Calculated properties

Ba$_{2}$MgGe$_{2}$O$_{7}$ (space group P$\bar{4}$2$_{1}$m), substitutional aluminum on the magnesium site (AlMg), optimal growth conditions for forming the defect / r2SCAN with HSE06 band edges / E$_{f}$(q = +1, E$_{F}$ = E$_{VBM}$) -3.75 eV / E$_{f}$(q = -1, E$_{F}$ = E$_{VBM}$) 5.77 eV
Y2(CO3)3 (space group I213), interstitial O / r2SCAN with HSE06 band edges / unpaired-spin count for q = +2 0.00 / unpaired-spin count for q = +1 1 / unpaired-spin count for q = 0 0.00 / unpaired-spin count for q = -2 0.00